Computed values

Formula, Space group, Functional, Result
monoclinic Br5 K1 Mn1 Sr1, C2/c, r2SCAN+U+rVV10 shifted to the HSE06 gap, long-wavelength index of refraction 1.69; optical dielectric constant 2.87; refractive index n (λ = 589 nm) 1.72; long-wavelength Δn 0.014; 589 nm birefringence 0.016; constringence 33
hexagonal Ga5 Rh1 Zr3, P-62m, r²SCAN, mean Bader charge on zirconium atoms 1.44 e; mean Bader charge on rhodium atoms -1.34 e; mean Bader charge on gallium atoms -0.60 e
monoclinic Cu1 Pd3 S1, P2_1, r²SCAN, 4d-projected local density of states at the Fermi level per eV per palladium atom 0.43; 3d-projected local density of states at the Fermi level per eV per copper atom 0.25; 3p-projected local density of states at the Fermi level per eV per sulfur atom 0.59
monoclinic Al2 Ga1 Y8, C2/m, r²SCAN, Y–Ga nearest-neighbor distance 2.98 Å; Y–Al nearest-neighbor distance 3.09 Å
trigonal B2 Bi1 H1 O5, P3_1, r2SCAN shifted to the HSE06 gap, "ordinary index no at 589 nm (E ⊥ c) 1.98; n (E ∥ c, λ = 589 nm) 2.00"
monoclinic Cu1 K1 Se4 U1, P2_1/m, r2SCAN+rVV10, 3d-projected local density of states at the Fermi level per eV per copper atom 0.11; 6d-projected local density of states at the Fermi level per eV per uranium atom 0.044; 5f-projected local density of states at the Fermi level per eV per uranium atom 0.75; 4p-projected local density of states at the Fermi level per eV per selenium atom 0.11
monoclinic Au1 Ba1 Sc1 Se3, P2_1/m, r2SCAN+rVV10, stiffness coefficient c46 -1.4 GPa
tetragonal Ga1 Ge2 La4, I-42d, r²SCAN, shear modulus G 19.6 GPa; Young's modulus E 51.9 GPa; ν 0.33; ρ 6.18 g/cm³; K 49.7 GPa; universal anisotropy index A^U 0.99